DFT (r2SCAN) predicts that Ti-doped Si (Fd-3m, 7.7×10²⁰ cm⁻³, 1.56 at.% substitutional Ti) (periodic dopants in charge state q = 0, undoped lattice parameters from r2SCAN) has an average linear lattice strain if the cell were allowed to relax of 0.248 % and a dopant lattice expansion coefficient β = (Δa/a)/N of 3.20 Å^3.

DFT (r2SCAN) predicts that hexagonal SiC (4H, P6₃mc) containing 7.6×10²⁰ Tl atoms/cm³ in place of 1.56% of the Si atoms (neutral dopants repeated periodically, hexagonal (h) site with 4 C neighbors, r2SCAN lattice constants of the undoped host, site symmetry 3m) (remark: not checked against measurements; another form is close in energy, and other methods may prefer it) has an average linear lattice strain if the cell were allowed to relax of 0.309 %, a strain along the c axis if the cell were allowed to relax of 0.374 %, a linear strain transverse to c on releasing the cell constraint of 0.276 %, a dopant lattice expansion coefficient β = (Δa/a)/N of 4.08 Å^3 and a calculated band gap change due to dopant-induced lattice strain alone of -0.004 eV.

DFT (r2SCAN) gives R3m-phase InGaZnO$_{4}$ doped on the Ga site at P/(P + Ga) = 11.1 at.% (1.4×10²¹ P atoms/cm³) (Ga and Zn in different layers, q = 0 dopant with periodic images, r2SCAN lattice of the undoped host, site point group m) (remark: not checked against measurements; another form is close in energy, and other methods may prefer it) an average linear lattice strain if the cell were allowed to relax of 0.178 %, a strain along the c axis if the cell were allowed to relax of -0.435 %, a linear strain transverse to c on releasing the cell constraint of 0.485 %, a dopant lattice expansion coefficient β = (Δa/a)/N of 1.31 Å^3 and a calculated band gap change due to dopant-induced lattice strain alone of -0.005 eV.

DFT (r2SCAN) predicts that Mn-doped Si (Fd-3m, 7.7×10²⁰ cm⁻³, 1.56 at.% substitutional Mn) (ordered neutral dopants, r2SCAN lattice parameters of the pristine host, site symmetry -43m) has an average linear lattice strain if the cell were allowed to relax of 0.086 % and a dopant lattice expansion coefficient β = (Δa/a)/N of 1.12 Å^3.

DFT (r2SCAN) predicts that Ti_Zn-doped Zn$_{2}$SnO$_{4}$ (P$_{4122}$) at 6.25% site fraction, 1.5×10²¹ Ti/cm³ (ordered neutral dopants, site coordinated by 6 O, undoped-host r2SCAN lattice, point symmetry 2) (remark: not checked against measurements) has an average linear lattice strain if the cell were allowed to relax of 0.340 %, a strain along the c axis if the cell were allowed to relax of 0.224 %, a linear strain transverse to c on releasing the cell constraint of 0.398 %, a dopant lattice expansion coefficient β = (Δa/a)/N of 2.21 Å^3 and a calculated band gap change due to dopant-induced lattice strain alone of -0.039 eV.

r²SCAN+rVV10 predicts that S-site-doped 2H-MoS$_{2}$ (P63/mmc) with an atomic ratio As/(S + As) of 1.56% (5.8×10²⁰ cm⁻³) (periodically doped layered bulk, dopants neutral, r2SCAN+rVV10 cell kept as before doping) (remark: not checked against measurements) has an average linear lattice strain if the cell were allowed to relax of -0.081 %, a strain along the c axis if the cell were allowed to relax of -0.613 %, a linear strain transverse to c on releasing the cell constraint of 0.185 %, a dopant lattice expansion coefficient β = (Δa/a)/N of -1.41 Å^3 and a calculated band gap change due to dopant-induced lattice strain alone of -0.036 eV.

DFT (r2SCAN) predicts that AlP (F-43m) with Mg on 3.12% of the Al sites (7.6×10²⁰ cm⁻³) (periodic array of neutral dopants, at the undoped r2SCAN lattice) (remark: not checked against measurements) has an average linear lattice strain if the cell were allowed to relax of 0.181 %, a dopant lattice expansion coefficient β = (Δa/a)/N of 2.37 Å^3 and a calculated band gap change due to dopant-induced lattice strain alone of 0.010 eV.

DFT (r2SCAN) gives GaP (F-43m) at a substitutional Be doping level of 7.7×10²⁰ cm⁻³ (Ga-site dopant fraction x = 3.12%) (periodic dopants in charge state q = 0, undoped lattice parameters from r2SCAN) (remark: not checked against measurements) an average linear lattice strain if the cell were allowed to relax of -0.289 %, a dopant lattice expansion coefficient β = (Δa/a)/N of -3.75 Å^3 and a calculated band gap change due to dopant-induced lattice strain alone of -0.015 eV.

DFT (r2SCAN) predicts that ZnSe (F-43m) at a substitutional Li doping level of 6.9×10²⁰ cm⁻³ (Zn-site dopant fraction x = 3.12%) (periodic dopants in charge state q = 0, undoped lattice parameters from r2SCAN) (remark: not checked against measurements) has an average linear lattice strain if the cell were allowed to relax of -0.026 %, a dopant lattice expansion coefficient β = (Δa/a)/N of -0.38 Å^3 and a calculated band gap change due to dopant-induced lattice strain alone of 0.003 eV.

DFT (r2SCAN) predicts that Zn2SnO4 (P4122) with Zr on 12.5% of the Sn sites (1.5×10²¹ cm⁻³) (periodic array of neutral dopants, at the undoped r2SCAN lattice) (remark: not checked against measurements) has an average linear lattice strain if the cell were allowed to relax of 0.089 %, a strain along the c axis if the cell were allowed to relax of 0.047 %, a linear strain transverse to c on releasing the cell constraint of 0.110 %, a dopant lattice expansion coefficient β = (Δa/a)/N of 0.58 Å^3 and a calculated band gap change due to dopant-induced lattice strain alone of -0.010 eV.

DFT (r2SCAN) gives Sn-doped MgZnO$_{2}$ (Pmc2₁), 6.25% Sn_Zn, 1.3×10²¹ cm⁻³ (ordered alloy phase, periodic dopants in the neutral charge state, lattice vectors of the r2SCAN-relaxed undoped host) (remark: not checked against measurements) an average linear lattice strain if the cell were allowed to relax of 0.471 %, a lattice strain along a if the cell were freed of 0.274 %, a linear strain along b after variable-cell relaxation of 0.418 %, a strain along the c axis if the cell were allowed to relax of 0.723 %, a dopant lattice expansion coefficient β = (Δa/a)/N of 3.56 Å^3 and a calculated band gap change due to dopant-induced lattice strain alone of -0.051 eV.

DFT (r2SCAN) gives Zn-site-doped ZnO (P63mc, [Mn]/([Mn]+[Zn]) = 6.25%, N_Mn = 2.6×10²¹ cm⁻³) (periodic dopants in charge state q = 0, undoped lattice parameters from r2SCAN) (remark: not checked against measurements) an average linear lattice strain if the cell were allowed to relax of 0.242 %, a strain along the c axis if the cell were allowed to relax of 0.262 %, a linear strain transverse to c on releasing the cell constraint of 0.231 %, a dopant lattice expansion coefficient β = (Δa/a)/N of 0.91 Å^3 and a calculated band gap change due to dopant-induced lattice strain alone of -0.011 eV.